DFT results

* monolayer of MoS2, then modified (S replaced by Cl: 1.4 per nm²), recoil ejection of MoCl from the surface, kick along the outward normal to the group MoCl as a whole with ligands that it shared with its neighbours, which has 5 Mo-S and 2 Cl-Mo bonds to the surface and whose Mo lies 1.77 Å below the highest atom, 1.40 nm² cell at 0 K, one trajectory after a recoil of 15.32 eV: r²SCAN molecular dynamics atomic-sphere magnetic moment of the MoCl group at t = 12.62 fs 0.00 Bohr magnetons, atomic-sphere magnetic moment of the MoCl group at t = 24.62 fs 1.16 Bohr magnetons, atomic-sphere magnetic moment of the MoCl group at t = 42.08 fs 2.44 Bohr magnetons, atomic-sphere magnetic moment of the MoCl group at t = 60.36 fs 2.71 Bohr magnetons, atomic-sphere magnetic moment of the MoCl group at t = 78.56 fs 2.53 Bohr magnetons, atomic-sphere magnetic moment of the MoCl group at t = 96.86 fs 2.50 Bohr magnetons